Q: What does r2SCAN meta-GGA give for Li2CrO3 [Cc]?
A: The total magnetic moment per atom is 0.3 Bohr magnetons per atom.

Q: What does DFT (PBEsol) give for B2 AuZn [Pm-3m] (remark: doubtful: it includes the strain energy of another functional's geometry)?
A: The formation energy from the elements is -0.2 eV per atom.
Experimentally, it has a formation enthalpy of -46.1 kJ/mol (298 K).

Q: What does DFT-LDA give for HfTiGe2Si2 (110) [F222] (10.9 Å slab)?
A: The DOS near EF (about ±0.2 eV) is 0.509 states/eV per atom.

Q: What does rVV10 give for an atomically thin sheet of PbGeBr2I2 [P2/m] (N = 3 layers)?
A: The energy of cleavage is 0.3 J/m².